## the gas-phase reaction PtMe2(PMe3)2 → PtMe(PMe3)2 + Me
a collision-limit estimate on ωB97M-V//PBE0-D3(BJ) results
remark: not checked against measurements
log₁₀ of the upper-bound high-pressure-limit rate coefficient in s⁻¹ at 200 °C: -11.5
log₁₀ of the upper-bound high-pressure-limit rate coefficient in s⁻¹ at 300 °C: -6.1
log₁₀ of the upper-bound high-pressure-limit rate coefficient in s⁻¹ at 400 °C: -2.3

## gas-phase reaction PtMe2(tmeda) → PtMe(tmeda) + Me, tmeda: tetramethylethylenediamine
a collision-limit estimate on ωB97M(2)//PBE0-D3(BJ) results
remark: not checked against measurements
log₁₀ of the upper-bound high-pressure-limit rate coefficient in s⁻¹ at 200 °C: -16.3
log₁₀ of the upper-bound high-pressure-limit rate coefficient in s⁻¹ at 300 °C: -10.1
log₁₀ of the upper-bound high-pressure-limit rate coefficient in s⁻¹ at 400 °C: -5.7

## the gas-phase reaction SbMe2(SMe) → SbMe2 + SMe
a collision-limit estimate on ωB97M(2)//PBE0-D3(BJ) results
remark: not checked against measurements
log₁₀ of the upper-bound high-pressure-limit rate coefficient in s⁻¹ at 200 °C: -9.9
log₁₀ of the upper-bound high-pressure-limit rate coefficient in s⁻¹ at 300 °C: -5.0
log₁₀ of the upper-bound high-pressure-limit rate coefficient in s⁻¹ at 400 °C: -1.6

## gas-phase reaction TaF5(PMe3) → TaF5 + PMe3
a collision-limit estimate on ωB97M-V//PBE0-D3(BJ) results
remark: not checked against measurements
log₁₀ of the upper-bound high-pressure-limit rate coefficient in s⁻¹ at 200 °C: 4.1
log₁₀ of the upper-bound high-pressure-limit rate coefficient in s⁻¹ at 300 °C: 6.4
log₁₀ of the upper-bound high-pressure-limit rate coefficient in s⁻¹ at 400 °C: 8.0